PBEsol run on Co₃Si₂ [No. 187], (112̄0) face, 5.6 Å thick layer finished: mean nearest-neighbour (NN) spacing = 2.279 angstrom, distance between the top and bottom atomic planes of the slab = 3.945 angstrom, minimum nearest-neighbour distance = 2.205 angstrom
r2SCAN+D3(BJ) run on ThTe₃ (thorium tritelluride) [No. 11], two-dimensional (2D) nanosheet, number of layers: 2 finished: mean nearest-neighbour (NN) spacing = 2.975 angstrom, thickness d from the bottommost to the topmost atom = 17.46 angstrom, mean spacing of neighbouring layers = 10.43 angstrom
PBE+D3(BJ) run on 3R-molybdenum(IV) selenide, two-dimensional (2D) nanosheet, number of layers: 3 finished: mean nearest-neighbour (NN) spacing = 2.529 angstrom, thickness d from the bottommost to the topmost atom = 16.06 angstrom, mean spacing of neighbouring layers = 6.356 angstrom
PBE+D3(BJ) run on 6R-tantalum disulphide, two-dimensional (2D) nanosheet, 1 monolayer finished: mean nearest-neighbour (NN) spacing = 2.471 angstrom, thickness d from the bottommost to the topmost atom = 3.086 angstrom, lattice parameter a = 3.342 angstrom
PBE+D3(BJ) run on Al₂InGaTeSe₃ [No. 8], two-dimensional (2D) nanosheet, 1 monolayer finished: mean nearest-neighbour (NN) spacing = 2.498 angstrom, thickness d from the bottommost to the topmost atom = 5.176 angstrom, lattice parameter a = 3.887 angstrom, b = 6.750 angstrom
PBE run on PdNiSi2 [P21/m], (001) surface, 11.9 Å film finished: mean nearest-neighbour (NN) spacing = 2.330 angstrom, distance between the top and bottom atomic planes of the slab = 10.65 angstrom, minimum nearest-neighbour distance = 2.288 angstrom
PBE run on MgZnO₂ [No. 166], (112̄0) face, 6.1 Å thick layer finished: mean nearest-neighbour (NN) spacing = 2.013 angstrom, distance between the top and bottom atomic planes of the slab = 4.481 angstrom, minimum nearest-neighbour distance = 1.991 angstrom
PBE+D3(BJ) run on TiVSe₂Te₂ [No. 6], two-dimensional (2D) nanosheet, number of layers: 2 finished: mean nearest-neighbour (NN) spacing = 2.572 angstrom, thickness d from the bottommost to the topmost atom = 9.601 angstrom, mean spacing of neighbouring layers = 6.259 angstrom
LDA run on tetragonal tungsten silicide, (110) face, 6.8 Å thick layer finished: mean nearest-neighbour (NN) spacing = 2.513 angstrom, distance between the top and bottom atomic planes of the slab = 4.603 angstrom, minimum nearest-neighbour distance = 2.483 angstrom
PBE run on CsGaS₂-mC16, (100) face, 10.7 Å thick layer finished: mean nearest-neighbour (NN) spacing = 2.597 angstrom, distance between the top and bottom atomic planes of the slab = 9.283 angstrom, minimum nearest-neighbour distance = 2.300 angstrom
PBE run on β-trigermanium tetranitride, (0001) face, 7.8 Å thick layer finished: mean nearest-neighbour (NN) spacing = 1.813 angstrom, distance between the top and bottom atomic planes of the slab = 6.897 angstrom, minimum nearest-neighbour distance = 1.740 angstrom
r2SCAN run on Cd₃Se₂S [No. 36], (010) face, 11.0 Å thick layer finished: mean nearest-neighbour (NN) spacing = 2.548 angstrom, distance between the top and bottom atomic planes of the slab = 9.180 angstrom, minimum nearest-neighbour distance = 2.423 angstrom
PBEsol run on LiFeO₂ (lithium iron dioxide) [No. 166], (112̄0) face, 5.6 Å thick layer finished: mean nearest-neighbour (NN) spacing = 1.901 angstrom, distance between the top and bottom atomic planes of the slab = 4.125 angstrom, minimum nearest-neighbour distance = 1.874 angstrom
PBEsol run on sellaite (magnesium difluoride), (001) face, 13.7 Å thick layer finished: mean nearest-neighbour (NN) spacing = 1.951 angstrom, distance between the top and bottom atomic planes of the slab = 12.35 angstrom, minimum nearest-neighbour distance = 1.883 angstrom
PBEsol run on MgCdZn₂Te₄ [No. 8], (010) face, 11.0 Å thick layer finished: mean nearest-neighbour (NN) spacing = 2.647 angstrom, distance between the top and bottom atomic planes of the slab = 9.419 angstrom, minimum nearest-neighbour distance = 2.570 angstrom
r2SCAN+rVV10 run on WMoO₆ [No. 31], two-dimensional (2D) nanosheet, 1 monolayer finished: mean nearest-neighbour (NN) spacing = 1.776 angstrom, thickness d from the bottommost to the topmost atom = 6.334 angstrom, lattice parameter a = 3.704 angstrom, b = 3.811 angstrom
PBE run on face-centered cubic cobalt metal, (001) face, 12.3 Å thick layer finished: mean nearest-neighbour (NN) spacing = 2.461 angstrom, distance between the top and bottom atomic planes of the slab = 10.46 angstrom, minimum nearest-neighbour distance = 2.441 angstrom
PBEsol run on LuSc₂N₃ [No. 164], (101̄0) face, 5.6 Å thick layer finished: mean nearest-neighbour (NN) spacing = 2.012 angstrom, distance between the top and bottom atomic planes of the slab = 4.154 angstrom, minimum nearest-neighbour distance = 1.972 angstrom
PBEsol run on GeSiO4 [C2221], (110) surface, 10.0 Å film finished: mean nearest-neighbour (NN) spacing = 1.663 angstrom, distance between the top and bottom atomic planes of the slab = 6.521 angstrom, minimum nearest-neighbour distance = 1.623 angstrom
PBEsol run on Al₂GaPAs₂ [No. 44], (100) face, 4.0 Å thick layer finished: mean nearest-neighbour (NN) spacing = 2.350 angstrom, distance between the top and bottom atomic planes of the slab = 3.378 angstrom, minimum nearest-neighbour distance = 2.280 angstrom
r2SCAN run on In2GaAlSb4 [Cm], (010) surface, 6.8 Å film finished: mean nearest-neighbour (NN) spacing = 2.707 angstrom, distance between the top and bottom atomic planes of the slab = 5.122 angstrom, minimum nearest-neighbour distance = 2.634 angstrom
PBEsol run on rock-salt hafnium(III) nitride [No. 225], (001) face, 11.2 Å thick layer finished: mean nearest-neighbour (NN) spacing = 2.207 angstrom, distance between the top and bottom atomic planes of the slab = 9.156 angstrom, minimum nearest-neighbour distance = 2.144 angstrom
PBEsol run on monoclinic CuF2 [P21/c], (010) surface, 4.6 Å film finished: mean nearest-neighbour (NN) spacing = 1.945 angstrom, distance between the top and bottom atomic planes of the slab = 4.159 angstrom, minimum nearest-neighbour distance = 1.924 angstrom
PBE run on Ga4AlP5 [Imm2], (100) surface, 3.9 Å film finished: mean nearest-neighbour (NN) spacing = 2.303 angstrom, distance between the top and bottom atomic planes of the slab = 2.350 angstrom, minimum nearest-neighbour distance = 2.302 angstrom